Computed values

Formula & Space group & System & Functional & Remark & γ$_{surf}$ [J/m²] \\
\hline
La$_6$In$_2$N (lanthanum indium nitride) & Fm$\bar{3}$m, #225 & (111) face, 11.6 Å slab & DFT-HSE06 & doubtful: it includes the strain energy of another functional's geometry & 0.81 \\
beta-MoNi$_4$ (100) surface & - & 11.3 Å slab & DFT (LDA) & doubtful: it includes the strain energy of another functional's geometry & 3.32 \\